formula; symmetry; method; result
Sc5InGa4; P4/mmm; DFT (r2SCAN); "ε2 at 0.5 eV excluding the intraband (Drude) term 42; ε2 at 0.75 eV excluding the intraband (Drude) term 30; ε2 at 1 eV excluding the intraband (Drude) term 33; ε2 at 1.25 eV excluding the intraband (Drude) term 36; ε2 at 1.5 eV excluding the intraband (Drude) term 34; ε2 at 2 eV excluding the intraband (Drude) term 24"
RbNaCeS3; P2_1/m; r²SCAN+rVV10; "energy above hull (E_hull) 61 meV atom⁻¹; cohesion energy 4.34 eV per atom; calculated density 3.55 g/cm3"
RaZnAm2O5; I4/mcm; DFT (r2SCAN); "average Bader charge of Ra 1.58 e; average Bader charge of Zn 1.20 e; average Bader charge of Am 2.00 e; average Bader charge of O -1.36 e"
PuI2Br; Immm; r²SCAN+rVV10 shifted to the HSE06 gap; "calculated absorption onset relative to the band gap 0.81 eV; energy at which direct absorption first reaches 10 per micrometre 3.28 eV; direct-transition absorption coefficient α(589 nm) 0.00 per μm; ideal PCE at 0.5 μm absorber thickness (direct transitions only) 2.7 %"